First-principles data

Crystal	Case	Theory	Remark	Result
an O vacancy with 2 N in place of 2 O beside it near the interface of amorphous Al2O3 on amorphous InGaZnO4	6.4 Å into the amorphous InGaZnO4 from interface 1	TASK	one site in one model; a metastable level in HSE06; includes a wider rearrangement of the stack; an unsure charge correction; the same calculation in HSE06 missed its lab check	+3/+2 trap level above the valence band edge of amorphous InGaZnO₄ 1.20 eV
near-interfacial V_O defect with one H atom added, a-HfO₂ on a-InGaZnO₄	at a depth of 1.0 Å in amorphous InGaZnO₄ from interface 1	HISS	one site in one model; one charge is only metastable; the passivant doesn't stay bonded at the defect; includes a wider rearrangement of the stack; its depth differs with its charge; the same calculation in HSE06 missed its lab check	+1/0 trap level above the valence band edge of amorphous InGaZnO₄ 5.02 eV
oxygen-vacancy–nitrogen complex near the amorphous SiO₂/amorphous InGaZnO₄ interface (model no. 2)	at a depth of 1.3 Å in amorphous InGaZnO₄ from interface 2	HISS	one site in one model; a metastable level in HSE06; the glass itself may hold the carrier; includes a wider rearrangement of the stack; the same calculation in HSE06 missed its lab check	+2/+1 trap level above the valence band edge of amorphous InGaZnO₄ 2.80 eV; +1/0 trap level above the valence band edge of amorphous InGaZnO₄ 2.77 eV